Calculated properties

Within DFT (r2SCAN), ordered K$_{0.5}$Na$_{0.5}$TlCl$_4$ [I$\bar{4}$] (remark: doubtful) is found to have a m$_h$* (harmonic average over directions) of 2.816 m_0.

B4PN3 [Imm2] was studied in M06-SX, where its m$_h$* (harmonic average over directions) equals 0.764 m_0.

ordered AgBTe$_{0.5}$Se$_{1.5}$ [P1] was studied in DFT (r2SCAN), where its m$_h$* (harmonic average over directions) equals 0.326 m_0 and its 50th-percentile optical transition energy equals 4.793 eV.

Within DFT (PBEsol), Rb$_2$NaRhBr$_6$ [P$\bar{3}$m1] is found to have a m$_h$* (harmonic average over directions) of 3.114 m_0, a shear modulus (VRH average) of 5.44 GPa, a modulus of elasticity (Hill average) of 13.63 GPa, a stiffness matrix element C11 of 23.31 GPa and a stiffness matrix element C12 of 7.10 GPa.

Ba$_2$CN$_2$Br$_2$ [C2/m] was studied in DFT-LDA (remark: doubtful), where its m$_h$* (harmonic average over directions) equals 1.701 m_0.

Within DFT-LDA, ordered Sc$_{0.4}$In$_{0.6}$N [R3m] is found to have a m$_h$* (harmonic average over directions) of 0.472 m_0.

Within DFT (r2SCAN), MgAg$_2$SiS$_4$ [Fmm2] (remark: doubtful) is found to have a m$_h$* (harmonic average over directions) of 1.148 m_0.

Within DFT (PBEsol), SrNb$_2$O$_6$ [C2/m] (remark: doubtful) is found to have a m$_h$* (harmonic average over directions) of 1.232 m_0.

BeTl2GeTe4 [I-42m] was studied in r2SCAN+SOC, where its m$_h$* (harmonic average over directions) equals 0.530 m_0.

BaHfWN$_4$ [P2$_1$/m] was studied in DFT (r2SCAN) (remark: doubtful), where its m$_h$* (harmonic average over directions) equals 1.372 m_0.

A sheet of ZrSHCl [R3m] (1-layer) was studied in rev-vdW-DF2, where its m$_h$* (harmonic average over directions) equals 0.615 m_0.

Within r2SCAN+D3(BJ), a sheet of Sb$_2$S$_2$Te [R3m] (layer count 2) is found to have a m$_h$* (harmonic average over directions) of 0.720 m_0.

Within GAM, NaBi$_2$NbO$_6$ [P2$_1$/c] (remark: doubtful) is found to have a m$_h$* (harmonic average over directions) of 0.841 m_0.

Within DFT-LDA, MgPbS$_2$ [R$\bar{3}$m] is found to have a m$_h$* (harmonic average over directions) of 0.302 m_0.

CdInSbS [R3m] was studied in hybrid DFT (HSE06) (remark: doubtful: the gap is so narrow that the bands may be inverted), where its m$_h$* (harmonic average over directions) equals 0.111 m_0.

Tl2ZnF4 [I4/mmm] was studied in HLE16, where its m$_h$* (harmonic average over directions) equals 1.720 m_0.